Simulation summary

According to PBE+D3(BJ), a nanosheet of PbI$_{2}$ (parallel bilayer, I-on-I stacking) has an IP of 6.19 eV.
At the r²SCAN level, a nanosheet of GaTe (bilayer, one layer rotated by 180°, Te directly above Ga) shows an IP of 5.12 eV.
At the HSE06 level, a nanosheet of InGaS$_{2}$ (bilayer, 180° twist, S above a hollow site) (remark: doubtful) shows an IP of 6.80 eV.
According to PBE+D3(BJ), a nanosheet of MnBi$_{2}$Te$_{4}$ has an IP of 4.62 eV.
According to PBE+D3(BJ), a two-dimensional (2D) nanosheet of Zn2AsBr has an IP of 4.18 eV.
At the LDA level, a sheet of Sb2Se2Te shows an IP of 5.61 eV.
According to HSE06, a nanosheet of MoSSe (parallel-stacked bilayer, Se on top of Mo) (remark: doubtful) has an IP of 6.26 eV.
According to HSE06, a nanosheet of InSbSe$_{2}$Te (parallel-stacked bilayer, Te on top of Se) (remark: doubtful) has an IP of 5.95 eV.
According to optB88-vdW, a nanosheet of Ga$_{2}$SeS (parallel-stacked bilayer, Se on top of S) (remark: doubtful) has an IP of 6.30 eV.
At the GGA-PBEsol level, a nanosheet of HfSSe shows an IP of 5.70 eV.
At the HSE06@PBE level, a nanosheet of WSSe (remark: doubtful) shows an IP of 6.01 eV.
According to GGA-PBEsol, a sheet of MoSe2 has an IP of 5.34 eV.
According to r²SCAN, a nanosheet of WSTe (parallel-stacked bilayer, S on top of Te) (remark: doubtful) has an IP of 3.10 eV.
According to LDA, a sheet of SnS2 has an IP of 6.92 eV.
According to LDA, a nanosheet of WSe$_{2}$ (bilayer, 180° twist, Se above a hollow site) has an IP of 5.31 eV.
At the HSE06 level, a nanosheet of MoS$_{2}$ (parallel bilayer, S-on-S stacking) shows an IP of 6.13 eV.
At the PBEsol+D3 level, a sheet of InGaSSe (two layers, parallel, Se over S) shows an IP of 5.80 eV.
According to LDA, a nanosheet of SnBiSbTe$_{4}$ (parallel-stacked bilayer, Te on top of Bi) (remark: doubtful) has an IP of 5.03 eV.
According to LDA, a nanosheet of HfS$_{2}$ has an IP of 6.40 eV.
At the rev-vdW-DF2 level, a nanosheet of SrPbPI (remark: doubtful) shows an IP of 6.28 eV.
According to r2SCAN+rVV10, a nanosheet of WSeTe (parallel-stacked bilayer, Te on top of Se) (remark: doubtful) has an IP of 5.51 eV.
According to r2SCAN+D3(BJ), a nanosheet of SnSSe (2L, θ = 180°, Se atop Se) (remark: doubtful) has an IP of 6.68 eV.
At the LDA level, a nanosheet of WO$_{2}$ shows an IP of 6.72 eV.
According to GGA-PBEsol, a nanosheet of WTe$_{2}$ (parallel-stacked bilayer, Te on top of W) (remark: doubtful) has an IP of 4.70 eV.